First-principles data

Compound & Space group & System & Theory & Energy of substitution [eV] \\
\hline
Zr$_{2}$Pt$_{9}$Sn & P4/mmm & nickel atom occupying a platinum lattice site (NiPt) (site 2 of 4), 1 out of 18 & PET-OMat-S (machine-learned potential) & 0.7 \\